Computed values

Q: What does r2SCAN molecular dynamics give for the recoil ejection of HfCl2 from the surface of chlorine-modified monoclinic HfO2(-111) (formerly bare, O substituted by 2 Cl, 5.3 per nm²) (HfCl2 (bridging ligands included) given a 19.99 eV kick normal to and out of the surface, 4 Hf-O and 2 Cl-Hf bonds to the surface, Hf lying 5.73 Å below the top atom, 1.31 nm² lateral cell, 0 K, one MD run) (remark: may be off, as the trajectory didn't conserve energy well)?
A: The gain in potential energy (at 363.38 fs) is 13.53 eV, the gain in potential energy (at 404.12 fs) is 14.02 eV, the gain in potential energy (at 448.19 fs) is 13.82 eV and the gain in potential energy (at 492.64 fs) is 12.16 eV.